{"compound": "Na2CdO2", "space_group": "I4/mmm, #139", "system": "carriers: electrons", "method": "PBEsol, with the gap widened to HSE06's", "electronic permittivity with the gap widened to HSE06's": 3.4, "static permittivity with the gap widened to HSE06's": 6.6}
{"compound": "BeO", "space_group": "Pbam, #55", "system": "carriers: holes", "method": "PBEsol, with the gap widened to HSE06's", "electronic permittivity with the gap widened to HSE06's": 2.8, "static permittivity with the gap widened to HSE06's": 6.9}